At the r2SCAN+rVV10 level, CdBeTe2 [I-42d] shows a me* (∥ ab) of 0.28 m₀ and an electron effective mass along c of 1.1 m₀.
At the r2SCAN+rVV10 level, C6H3N2SBr [P-1] shows a per-atom electron population of the occupied C(2p) states of 2.7, an occupied C 2p band center relative to the valence band maximum of -4.93 eV, a per-atom electron population of the occupied H(1s) states of 0.7, an occupied H 1s band center relative to the valence band maximum of -5.70 eV, a per-atom electron population of the occupied N(2p) states of 3.6 and an occupied N 2p band center relative to the valence band maximum of -3.65 eV.
At the r2SCAN+rVV10 level, K2HgSe [Fm-3m] shows a minimum K–Hg interatomic distance of 3.40 Å and a minimum K–Se interatomic distance of 3.40 Å.
At the DFT (r2SCAN) level, HfPt2Zn [I4/mmm] shows an average Bader volume of Hf of 12.0 Å^3, an average Bader volume of Pt of 19.9 Å^3 and an average Bader volume of Zn of 11.8 Å^3.
At the DFT (r2SCAN) level, Li5BS4 [Pmmn] shows a volume of 16.1 A^3/atom.
According to DFT (r2SCAN), ordered Zn3In0.25Ga1.75 [R-3m] has a Zn 3d projected DOS at the Fermi level (states/eV per Zn atom) of 0.009, an In 5s projected DOS at the Fermi level (states/eV per In atom) of 0.17, an In 5p projected DOS at the Fermi level (states/eV per In atom) of 0.29, a Ga 4s projected DOS at the Fermi level (states/eV per Ga atom) of 0.10 and a Ga 4p projected DOS at the Fermi level (states/eV per Ga atom) of 0.34.
According to DFT (r2SCAN), Sr2AgAu [Amm2] has a Sr 4d projected DOS at the Fermi level (states/eV per Sr atom) of 0.72, an Ag 4d projected DOS at the Fermi level (states/eV per Ag atom) of 0.030 and an Au 5d projected DOS at the Fermi level (states/eV per Au atom) of 0.043.
According to r2SCAN+rVV10, Sr3CaIr [C2/c] has a Ca-site Vzz of -2.40 ×10²¹ V/m², an EFG asymmetry (Ca) of 0.73, a magnitude of e²qQ/h at the Ca site of 2.37 MHz and a position of the highest-frequency peak in the calcium NQR spectrum of 0.479 MHz.
At the r2SCAN+rVV10 shifted to the HSE06 gap level, Ba2HgS3 [Pnma] shows a n(0) of 2.38, an optical permittivity ε_opt of 5.68, a n at 589 nm of 2.58, a double refraction at long wavelengths of 0.063, a Δn(589 nm) of 0.102 and a photon energy hν at the 1 per micron onset of direct absorption of 2.44 eV.
According to DFT (r2SCAN), Mo4Cr [I4/m] has a ΔEf of 0.10 eV atom⁻¹.
At the DFT (r2SCAN) level, Sc4Ga2O [I4/mmm] shows a shear modulus of 60.2 GPa, a Young's modulus of 149 GPa, a lateral contraction ratio ν of 0.24, a mass density of 4.31 g/cc, a bulk modulus −V(∂P/∂V) of 93.5 GPa and a universal elastic anisotropy (AU) of 0.36.
At the DFT (r2SCAN) level, Sc3AuC [I4/mcm] shows an optical absorption per unit volume of a small spherical particle in water between 400 and 700 nm of 14 μm²/μm³ and an optical absorption per unit volume of a small spherical particle in water between 700 and 1350 nm of 8.0 μm²/μm³.
At the DFT (r2SCAN) level, U2N2S [P-3m1] shows a N-site Vzz of -0.29 ×10²¹ V/m², an EFG asymmetry (N) of 0.00, a magnitude of e²qQ/h at the N site of 0.142 MHz, a position of the highest-frequency peak in the nitrogen NQR spectrum of 0.106 MHz, a S-site Vzz of 0.88 ×10²¹ V/m² and an EFG asymmetry (S) of 0.00.
According to r2SCAN shifted to the HSE06 gap, K2BaPbF8 [P2/m] has a n(0) of 1.50, an optical permittivity ε_opt of 2.25, a n at 589 nm of 1.52, a double refraction at long wavelengths of 0.035, a Δn(589 nm) of 0.037 and an Abbe's number of 47.
According to DFT (r2SCAN), MoFe2P12 [Pbcn] has a Pugh's ratio B/G of 1.18, a longitudinal speed of sound of 8.61 km s⁻¹, a shear wave velocity of 5.44 km s⁻¹, an average acoustic velocity of 5.98 km s⁻¹, a θD of 732 K and a glass limit of κ_lat of 1.8 W/(m·K).
At the r2SCAN+rVV10 level, HoICl2 [C2/m] (remark: 4f levels left out) shows a calculated Eg^dir of 4.01 eV, a calculated band gap with SOC of 3.60 eV and a calculated minimum direct band gap with spin-orbit coupling of 3.81 eV.
At the DFT (r2SCAN) level, CoPtBe2 [Fm-3m] shows a Re(ε) at 633 nm of -0.57 and an imaginary permittivity ε″ at 633 nm of 28.
According to hybrid DFT (HSE06), TcOF2 [Pnna] has a calculated Eg^dir of 2.56 eV.
At the DFT (r2SCAN) level, La3Ni4Zn7 [C2/m] shows a Re(ε) at 633 nm of -7.2 and an imaginary permittivity ε″ at 633 nm of 22.
According to DFT (r2SCAN), NiAgAs2 [P-3m1] has a Drude plasma frequency of 5.40 eV, a √⟨v_F²⟩ of 7.69 ×10⁵ m/s, a ρλ of 13.5 ×10⁻¹⁶ Ω m², a plasma frequency along the direction where it is lowest of 4.08 eV, a plasma frequency along the direction where it is highest of 5.94 eV and a resistivity–mean free path product along the best axis of 11.3 ×10⁻¹⁶ Ω m².
According to DFT (r2SCAN), Ti4Fe5Zn [P4/mmm] has a wavelength of the reflectance dip of 630 nm and a dip reflectance of 47 %.
According to DFT (r2SCAN), Fe3Al [Fm-3m] has a calculated bandgap of 0.00 eV. Measurements on Fe3Al (Fm-3m) find a band gap of 0 eV (metallic, no gap).
According to r2SCAN+U, Y2NiB4O10 [P21/c] has an elastic stiffness constant C44 of 134 GPa, an elastic stiffness constant C55 of 130 GPa, an elastic stiffness constant C66 of 114 GPa, an elastic stiffness constant C15 of -1.2 GPa, an elastic stiffness constant C25 of -4.5 GPa and an elastic stiffness constant C35 of 3.3 GPa.
According to DFT (r2SCAN), Ba2MgPt2 [Ibam] has an avg. Bader charge (Ba) of 1.20 e, an avg. Bader charge (Mg) of 1.48 e and an avg. Bader charge (Pt) of -1.94 e.